First-principles data

PBE0@PBE run on beta-Si3N4, (0001) surface plane, 7.3 Å film finished: calculated band gap = 4.08 eV [expt.: bulk Si3N4 (amorphous): band gap 5.0 eV (298 K)]
WC run on InScGa2O6 (R3) finished: calculated band gap = 2.83 eV
TPSS run on rock-salt InAs (Fm-3m) finished: calculated band gap = 0.00 eV [expt.: InAs (phase not stated): band gap 0.36 eV (typical value)]
HSE06 run on LiSbO3 (R-3), (11-20) surface plane, 10.4 Å film finished: calculated band gap = 3.93 eV